rhombohedral barium neodymium fluoride (Ba5Nd3F19) (R3m) / hybrid DFT (HSE06) (remark: 4f levels left out) / calculated bandgap energy 8.9 eV
hexagonal lithium cobalt silicide (Li2CoSi3) (P63/mmc), spin-orbit: if heavy / DFT (r2SCAN) / logarithmically averaged phonon energy ħω_log 28.8 meV / clean-limit London penetration depth (r2SCAN, with any spin-orbit correction) 59 nm / clean-limit coherence length (r2SCAN, with any SOC correction) 1307 nm / λ × mean-squared phonon energy from r2SCAN (SOC correction included, if any) 410 meV²
cubic calcium lead telluride (Ca3PbTe4) (Pm-3m), gap: G0W0, wavelength: 248, period: 100, width: 30, height: 150 / Meep, on r2SCAN+rVV10 with the gap of G0W0 from r2SCAN / wire-grid polarisation extinction ratio for 248 nm light 44.7 dB / wire-grid polarizer transmittance at 248 nm 41 %
HfNbO3N (P21) / DFT (r2SCAN) / ρ 8.23 g/cm^3 / energy above the convex hull of competing phases 54 meV/atom / E_coh per atom 7.19 eV atom⁻¹
monoclinic K8Sr4Hg4BiSb3As4 (Pm) / r2SCAN+rVV10 / calculated bandgap energy 0.3 eV
orthorhombic indium aluminum oxide (InAlO3) (Pna21), (120) surface plane / DFT (r2SCAN) / γ_surf 1.4 J m-2
orthorhombic titanium beryllium silicide (Ti4Be5Si3) (Amm2) / DFT (r2SCAN) (remark: the magnetic order is undecided) / largest atomic magnetic moment 0.30 μB / saturation magnetization 0.11 T / modulus of the electron spin polarization P(E_F) 14 % / energy gain of the FM state over the most stable alternative spin configuration 0.0 meV per magnetic atom
monoclinic gadolinium copper titanium oxide (Gd2CuTiO6) (P21/m) / r2SCAN+U / bulk modulus B_0 178 GPa
calcite-type GaBO3, temperature: 300, mass of: Ga, mass: 27.0 / Boltzmann equation in the hybrid HSE06, with Ga's mass set to 27 / off-diagonal share of the phonon thermal conductivity at 300 K in an HSE06 BTE calculation with the mass of one atomic species changed 2.02 % / proportion of heat-carrying phonon scattering due to 4-phonon interactions at 300 K (Peierls-Boltzmann equation, HSE06 hybrid functional, one element assigned a different mass) 4.1 % / phonon mean free path at 50% cumulative lattice thermal conductivity at 300 K (BTE, HSE06, one element's mass changed) 25.5 nm / κ_L along a at 300 K (HSE06 BTE, one element's mass changed) 25.77 W m-1 K-1 / κ_ph,b (300 K, HSE06 BTE, modified mass for one atomic species) 25.77 W m-1 K-1 / κ_lat,c (300 K, BTE, HSE06, mass substitution on one element) 26.21 W m-1 K-1
BaV2O6 (C2) / r2SCAN+U / volume per atom 20 Å³ per atom
orthorhombic radium strontium lead telluride (RaSr2PbTe4) (Cmmm), temperature: 600, doping: 21 / scattering in proportion to the density of states in r2SCAN with spin-orbit coupling / Seebeck coefficient α with DOS-proportional scattering at an n-type doping level of 10²¹ cm⁻³ and 600 K -20 uV/K / thermoelectric power for 10²¹ holes/cm³ at 600 K assuming a relaxation time inversely proportional to the density of states 119 uV/K
tetragonal ordered Mg2.25Zn0.75N2 (P4/mmm) / DFT (r2SCAN) / volume per atom 16 Å³ per atom
NaGaSnN2 (P63mc) / hybrid DFT (HSE06) / E_form -0.2 eV atom⁻¹
SnSbTe3 (R-3) / hybrid DFT (HSE06) / E_form -0.1 eV atom⁻¹
orthorhombic VMn2Co3Ge2P (Amm2), (131) surface plane / DFT (r2SCAN) / γ_surf 1.4 J m-2
orthorhombic cadmium telluride (CdTe2) (Pnnm) / r2SCAN+rVV10 / E_form -0.3 eV atom⁻¹
trigonal magnesium mercury telluride (Mg2HgTe3) (P31), temperature: 900, bands: hse06, carriers: holes, doping: 19 / strained cells' levels (r2SCAN, without spin-orbit coupling) / DP constant for holes 1.5 eV
rhombohedral calcium aluminum carbide (Ca2Al3C4) (R-3m) / Meep, on r2SCAN with the gap of HSE06 / wire-grid polarisation extinction ratio for 193 nm light 34.7 dB / wire-grid polarizer transmittance at 193 nm 23 %
Si2TeS3 (P21/c), (100) surface / r2SCAN+rVV10 / γ_surf 0.1 J m-2
triclinic gadolinium gold oxide (GdAu3O6) (P-1) / DFT (r2SCAN) (remark: the magnetic order is undecided) / largest atomic magnetic moment 6.89 μB / saturation magnetization 0.00 T / energy gain of the FM state over the most stable alternative spin configuration 0.0 meV per magnetic atom
SrAl5Si (P4/mmm) / DFT (r2SCAN) / E_form 0.1 eV atom⁻¹
Tl2HgSe2 (I4/mmm) / r2SCAN+rVV10 / net magnetization 0.0 μ_B/atom
LiLaInNbN4 (I-4) / DFT (r2SCAN) / ρ 5.83 g/cm^3 / energy above the convex hull of competing phases 77 meV/atom / E_coh per atom 5.13 eV atom⁻¹
monoclinic Cd2Si2AsP3 (C2) / AMSET without the carriers' screening of phonons (r2SCAN's bands fitted to HSE06's, with spin-orbit coupling) / hole mobility at 900 K (AMSET) 21 cm² V⁻¹ s⁻¹ / AMSET-predicted Seebeck coefficient α at n_h = 10¹⁹ cm⁻³ and T = 900 K 480 uV/K / AMSET hole mobility along the second-best axis at 900 K 19 cm² V⁻¹ s⁻¹ / inverse hole lifetime due to polar phonons in the impurity-free crystal at 900 K 98.1 per ps / ratio of POP to total scattering rate for holes in the pristine crystal at T = 900 K 90 % / σ (p = 10¹⁹ cm⁻³, 900 K, AMSET) 26 S/cm